## tetragonal triiron aluminide(100) slab [I4/mmm, No. 139], 4.0 Å thick
hybrid DFT (HSE06) results
calculated energy gap: 0.00 eV
measured: bulk Fe3Al (Fm-3m): band gap 0 eV (metallic, no gap)

## low-temperature orthorhombic sodium cyanide [Pmmn, No. 59]
HISS results
calculated energy gap: 7.76 eV

## tetragonal Ti-Nb-Ru compound TiNbRu₂(110) slab [P4/mmm, No. 123], 4.3 Å thick
hybrid DFT (HSE06) results
calculated energy gap: 0.00 eV

## tetragonal Pd-Au-Ag compound PdAu₄Ag₃(100) slab [I4/mmm, No. 139], 4.0 Å thick
hybrid DFT (HSE06) results
calculated energy gap: 0.00 eV

## B5P2AsSb2 [Imm2]
OFR2 results
calculated energy gap: 0.54 eV

## tetragonal barium cobalt germanide (BaCo₂Ge₂) [I4/mmm, No. 139]
hybrid DFT (HSE06) results
calculated energy gap: 0.00 eV

## tetragonal Nb-Au compound Nb₂Au(100) slab [P4/nmm, No. 129], 10.1 Å thick
HISS+SOC results
calculated energy gap: 0.00 eV

## monoclinic Mn₂La₂CGe₂(010) slab [C2/m, No. 12], 6.1 Å thick
hybrid DFT (HSE06) results
calculated energy gap: 0.00 eV

## Ti-Pt compound TiPt₄, thin film exposing the (001) face, film thickness ~14 Å, plane indexed on the ordered lattice
hybrid DFT (HSE06) results
calculated energy gap: 0.00 eV

## trigonal Y-Sc-Au-Ga compound YScAu₂Ga₂(112̄0) slab [P3̄m1, No. 164], 4.4 Å thick
hybrid DFT (HSE06) results
calculated energy gap: 0.00 eV

## Hf3Ti2S5Se5 [Cm]
HSE12 results
calculated energy gap: 0.95 eV

## tetragonal calcium ruthenium rhodium carbide (CaRuRhC₂) [I4̄m2, No. 119]
DFT (r2SCAN) results
calculated energy gap: 0.00 eV